With a mean-field microkinetic model on rev-vdW-DF2 (worse than guessing on published processes), we obtain for thermal ALD of Mo2N on Mo/N-terminated β-Mo2N(001) from MoO2Cl2, then (CH3)2NNH2 (doses: 10 Pa for 2 s then 100 Pa for 10 s, with 5 s purges) (remark: this model missed its lab check; the model lacks some of a nitride's states, so a lack of growth may be false; saturation is unsure, as dense layers rebuild the surface; no growth of Mo2N, with solid MoO2 favoured; that may be false, as this functional puts deposition too far uphill) a net Mo growth per cycle (100 °C) of 0.00 atoms/nm², a net N growth per cycle (100 °C) of 0.00 atoms/nm², a net Mo growth per cycle (200 °C) of 0.00 atoms/nm² and a net N growth per cycle (200 °C) of 0.0074 atoms/nm². Calculations on an In atom (bonded to 6 O at 2.08 to 2.29 Å) in amorphous In-Ga-Zn oxide (In:Ga:Zn = 4:1:1) (defect-free, quenched sample 5) with r2SCAN (remark: such values missed their lab check, which had only other elements; a learned potential made the glass) yield a quadrupole coupling C_Q of ¹¹⁵In of -122 MHz and a field-gradient asymmetry η of 0.55. With r2SCAN+rVV10, we obtain for ZnO (wurtzite), Na content 16.7% and In content 16.7% of cation sites (no applied stress, one SQS realization with cell contents Zn32Na8In8O48) (remark: this method missed its lab check; the gap is narrow, which makes responses unsure) an optical permittivity perpendicular to c of 4.69 and an optical permittivity along c of 4.82. Calculations on an O adatom on Ag(110) with transition-state theory on PBEsol with r2SCAN+rVV10's prefactor (remark: the same calculation in r2SCAN+rVV10 missed its lab check on barriers) yield a rate per path of hopping in the easiest direction (25 °C) of 5.5e+10 s⁻¹. With r2SCAN+rVV10, we obtain for the reaction Hf-O + NH3 → Hf-NH2 + H-O of one molecule with one Hf-O bond in amorphous HfAl2O5 (at one 2.12 Å bond picked as typical, with the attacked Hf bonded to 6 O, and the leaving O to 2 Al and 1 Hf at angles of 117° and 132° to the bond, in the product) (remark: a learned potential made the glass; other bonds change too; the attacked bond doesn't fully break) a Bader charge of the attacked Hf of 2.65 e, a Bader charge of the leaving O of -1.42 e, a Bader charge of the molecule's N of -1.51 e and a Bader charge of the transferred H of 0.65 e. Calculations on Ge on Al's site in InAl3P4 (P-43m) (an ordered alloy) with r2SCAN with HSE06 band edges (remark: a further charge may be stable; this method missed its lab check) yield a highest stable charge of 1 e and a lowest stable charge of 0.00 e. With r2SCAN, we obtain for Sn substituting for Ni at the Σ9 (221)[1-10] symmetric tilt grain boundary in CsCl-type NiAl (Ni substitutional site, 2.8 Å off the boundary plane, 1 solute/0.74 nm²) (remark: not checked against measurements) a segregation energy from a substitutional site in bulk NiAl (negative if bound) of -1.21 eV. With finite-field PBEsol, we obtain for those unreacted N-H bonds that were held in place (23 per cell) around the step N-Hf(NH2)(NEtMe)2* + NH3 → N-Hf(NH2)2(NEtMe)* + HNEtMe (earlier: Hf(NEtMe)4 binds at N-H and loses NEtMe as HNEtMe, then NH3 replaces the grafted group's NEtMe with NH2, releasing HNEtMe) on β-Si3N4(0001) surface terminated with 6.0 NH2 and 6.0 NH per nm² (lateral cell size 1.5 nm²) (remark: not checked against measurements; the product may have lower forms; each bond is taken as a local mode) a summed infrared intensity of their stretches (after the step, field normal to the surface) of 302 km/mol. Calculations on P bound to the N vacancy in TiAlN2 (I4_1/amd) with PBEsol on rescaled r2SCAN geometries (remark: not checked against measurements; the small cell strains the interstitial, raising its energy) yield a log10 of the vacancies per host atom needed to trap half of the P (100 °C) of -80.7, a log10 of the vacancies per host atom needed to trap half of the P (400 °C) of -44.6 and a log10 of the vacancies per host atom needed to trap half of the P (800 °C) of -27.9. With rev-vdW-DF2, we obtain for Pt(cod)* → Pt(cyclo[CH2CH2CHCHCH2CHCHCH])* + H* on Pt(111) (cod: 1,5-cyclooctadiene) (remark: this method puts whole depositions too far uphill) a reaction energy (each species adsorbed separately) of 0.28 eV. With PBEsol on r2SCAN geometries, we obtain for Bi on Ni's site in Ni2Si (Pnma) (the lowest of the inequivalent sites, rich limits set by the pure elements or spontaneous vacancies, ignoring other compounds) (remark: not checked against measurements) a solution energy (Ni-rich, Bi from bulk Bi) of 5.53 eV and a solution energy (Si-rich, Bi from bulk Bi) of 4.59 eV. With r2SCAN, we obtain for gold substituting for zirconium in monoclinic ZrO2 (P2_1/c) (total magnetic moment 1 μB for q = 0 and 0 μB for q = -1) (remark: one charge is never the lowest (negative U); such energies were too low in their lab check) a vertical emission energy if radiative (electron capture at charge 0) of 2.43 eV. With r2SCAN ΔSCF, we obtain for a Ga atom (with a share of the trapped electrons; neighbours O at 1.90, 1.96 and 2.01 Å; nearest metal Ga at 2.62 Å; 1.43 Å from the defect) at an O vacancy with one H 2.9 Å away (charge -1; as H on metal; the missing O was bonded to 1 In and 2 Ga; the metals nearest to the vacant site are Ga at 1.4 Å, Ga at 1.6 Å, In at 2.2 Å, Ga at 2.8 Å and Ga at 3.5 Å) in amorphous In-Ga-Zn oxide (In:Ga:Zn = 2:3:1) (remark: not checked against measurements; a learned potential made the glass; metals trap two of the electrons, and in HSE06 such forms are almost never as stable as charge +1; without the cell's charged background, about 0.2 eV higher per unit of positive charge) a core-level Ga 2p binding-energy shift (relative to its element's mean in the defect-free film) of -0.17 eV. Calculations on interstitial He at the Lomer edge dislocation in C (Fd-3m) (Burgers vector 1/2⟨110⟩, line along ⟨110⟩, glide plane (001), core structure: 5/7 ring, one defect per 10.1 Å of line) with HSE06 on r2SCAN geometries (remark: the same calculation in r2SCAN missed its lab check in Si; the crystal between the cell's cores is strongly sheared) yield a binding energy to the dislocation (positive if they attract, Fermi level 0.03 eV above the valence band) of 3.42 eV and a binding energy to the dislocation (positive if they attract, Fermi level 4.49 eV above the valence band) of 3.90 eV. With r2SCAN+rVV10, we obtain for the reaction Si2H6(g) → SiH3* + SiH3* (dissociative adsorption; SiH3 goes to the Ga atom and SiH3 to the As atom) at a threefold atom at the trench's edge and the dimer atom that it bears (bare Ga and bare As) on clean GaAs(001) beta2(2x4) (2.55 nm² slab cell) (remark: this method missed its lab check on barriers) an activation barrier (from the adsorbed state) of 1.48 eV, a transition-state energy (relative to the separated reactants) of 0.89 eV, a reverse barrier of 2.01 eV and an overall barrier (largest rise from any state to a later one) of 1.48 eV. With HSE06, we obtain for technetium substituting for titanium in rutile TiO2 (P4_2/mnm) (charge -1, spin 1, about D2h symmetry, nucleus: O with 2 Ti at 1.94 to 1.95 Å and 1 Tc at 2.00 Å, 2.0 Å from the atom with the most spin, mean of 2 alike) a net p spin on the atom (in its PAW sphere) of 0.020 electrons. With r2SCAN+rVV10, we obtain for the etch step (*Ge)Si(OH)3 + HF(g) + H2O(g) → *GeH + H2O(g) + SiF(OH)3(g) (HF breaking the last Si-Ge back bond, with H2O as the proton's relay) on hydrogen-terminated germanium (111) with one Ge-H bond per top-layer atom (periodic slab with a lateral area of 1.25 nm²) a length of the new Ge-H bond in the product of 1.54 Å. With CCSD(T)//ωB97X-D3(BJ), we obtain for the gas-phase ligand exchange PtH(CH3)2Cp + AlH3 → PtH2(CH3)Cp + AlH2(CH3) (remark: not checked against measurements) a reaction enthalpy at 298 K of -61.3 kJ/mol. With r2SCAN+rVV10, we obtain for the etch step (*O)2SiF2 + HF(g) + HF(g) → (*O)SiF3 + *OH + HF(g) (HF breaking the Si-O back bond, with a second HF as the proton's relay; once the site has reacted with 1 HF) on amorphous SiO2 with an areal fluorine density of 4.1 atoms/nm² (1.45 nm² slab cell, reaction at the Si with starting bonds of 1.56 and 1.57 Å to F and 1.60 and 1.60 Å to O, of which the 1.60 Å one is cleaved) (remark: not checked against measurements; one patch of a glass that a learned potential made; one site of one small amorphous model; the surface is metastable, as it has a lower form) a co-adsorption energy of both molecules before reaction (negative if bound) of -1.00 eV, a reaction energy (from the separated reactants to the separated products) of -0.73 eV, a reaction energy (from the separated reactants to the adsorbed products, before desorption) of -1.15 eV and a desorption energy of the gaseous product of 0.42 eV. Calculations on an O atom (bonded to 2 In and 2 Ga; to 1 In and 2 Ga without the defect; 2.98 Å from the defect) at an O vacancy (charge 0; the missing O was bonded to 3 In; nearest metals In at 1.7 Å, In at 2.0 Å, In at 2.2 Å, In at 3.2 Å and In at 3.3 Å) in amorphous In-Ga-O with In:Ga = 2:1 with r2SCAN (remark: such values missed their lab check; a learned potential made the glass) yield a quadrupole coupling C_Q of ¹⁷O of 4.70 MHz and a field-gradient asymmetry η of 0.28. Calculations on an ordered monolayer of the phosphonic acid C11H25O4P (R-PO(OH)2 → RPO3H* + H*, R = 11-hydroxyundecyl, H* on a surface anion) on clean (10-10) facet of AlN (3.24 × 10¹⁴ molecules/cm², 1 per cell) with r2SCAN+rVV10 on rev-vdW-DF2 geometries (remark: not checked against measurements; protons moved, so the layer isn't quite the equation's product) yield a reaction energy per molecule (from the uncoated surface and the gas, negative if favourable) of -7.75 eV. Calculations on the reaction OH* + phenol → OPh* + H2O (surface group's replacement) on hydroxylated (010) surface of β-Ga2O3 with terminal and bridging OH densities of 5.8 and 5.8 nm⁻², respectively (1.37 nm² slab cell) with ωB97M-V//r2SCAN+rVV10 (remark: not checked against measurements) yield an adsorption energy before reaction (negative if bound) of -1.13 eV, a reaction energy (from the separated reactants to the separated products) of -0.25 eV, a reaction energy (from the separated reactants to the separated products, at the best site found) of -0.46 eV, a reaction energy (from the separated reactants to the adsorbed products, before desorption) of -0.70 eV and a desorption energy of the gaseous product of 0.45 eV. With rev-vdW-DF2//r2SCAN+rVV10, we obtain for the reaction Zr(HCOO)4* → Zr vacancy + Zr(HCOO)4(g) at a top Zr atom (originally bonded to 6 F) on β-ZrF4 (-111) facet (lateral cell area of 1.80 nm²) (remark: not checked against measurements; a state may be metastable) a desorption energy of the etch product of 2.59 eV. Calculations on randomly placed Sb atoms on W sites in W (Im-3m) (12.0 per 100 lattice sites) with PBEsol yield a density of states at the Fermi level of 0.47 states/(eV atom).